Within HSE, triclinic Al₂Ga₃InP₂As₄ (P1, triclinic) (remark: doubtful: it includes the strain energy of another functional's geometry) is found to have an energy relative to the P1 order with 50% unlike pairs of 1.644 meV/atom.
monoclinic Zn₃MgHg₂Se₆ (Cc, monoclinic) was studied in r²SCAN (remark: doubtful: it includes the strain energy of another functional's geometry), where its energy relative to the P1 order with 50% unlike pairs equals -0.920 meV/atom.